DFT results

transition-state theory on ωB97M-V//r2SCAN+rVV10 predicts that SiH3Cl adsorbed on dried amorphous SiO2, with strained, exposed Si and 1.4 free OH per nm² (1.45 nm² cell, gas at 10 Pa) (remark: not checked against measurements; one patch of a glass that a learned potential made; the slab has a lower form) has a log10 θ_eq of the intact molecule at 250 °C, neglecting reactions of -7.2.